DFT results

Formula; System; Theory; Remark; Result
B_Si–H complex near the Si(001)/SiO2 interface; at a depth of 7.8 Å in the Si from interface 1; HSE; "one site in one model; one charge is only metastable; the passivant doesn't stay bonded at the defect; this method missed its lab check"; thermodynamic transition level ε(-1/-2) relative to the Si valence band maximum 1.46 eV
Si on Hf's site near the interface of Hf0.5Zr0.5O2/SiO2 on Si(001); 0.8 Å into the amorphous SiO2 from interface 2, the first interface of SiO2 with Hf0.5Zr0.5O2, at a site bonded to 5 O; HSE; "one site in one model; one charge is only metastable; includes a wider rearrangement of the stack; not converged with the cell's size; this method missed its lab check"; "thermodynamic transition level ε(0/-1) relative to the Si valence band maximum 2.52 eV; thermodynamic transition level (0/-1), energy below the conduction band minimum of Si -1.40 eV; trap energy ET − EV for the 0/-1 transition, with respect to the a-SiO2 valence band 6.06 eV; separation between the amorphous SiO2 conduction-band edge and the 0/-1 trap level, EC − Et 1.41 eV; trap energy ET − EV for the 0/-1 transition, with respect to the a-Hf0.5Zr0.5O2 valence band 5.63 eV; separation between the amorphous Hf0.5Zr0.5O2 conduction-band edge and the 0/-1 trap level, EC − Et -0.32 eV"